Simulation summary

We ran TPSS on As4Ge3 in P-43m (remark: doubtful: it includes the strain energy of another functional's geometry) and found that its ΔHf is -0.01 eV/atom.

When BBr2Cd2O3Rb in R32 is calculated with r2SCAN+D4, the ΔHf is -1.82 eV/atom.

We ran PBEsol on C4HfNb2W in Pmmm and found that its ΔHf is -0.55 eV/atom.

We ran PBEsol on Be3HgSe4 in P-43m and found that its ΔHf is -0.57 eV/atom.

We ran LDA on MoSi4TaTi2 in Pmm2 (remark: doubtful: it includes the strain energy of another functional's geometry) and found that its ΔHf is -0.43 eV/atom.

We ran SevenNet-l3i5 (machine-learned potential) on Co3NiRh2 in C2/m and found that its ΔHf is 0.03 eV/atom.

We ran r2SCAN+D3(BJ) on B3 aluminium arsenide (remark: doubtful: it includes the strain energy of another functional's geometry) and found that its ΔHf is -0.61 eV/atom. When it is measured, the formation enthalpy is -116.3 kJ/mol (cubic, 298 K).

We ran SevenNet-l3i5+D3(BJ) (machine-learned potential) on SiCl4 (tetrachlorosilane) in I-42m and found that its ΔHf is -1.35 eV/atom.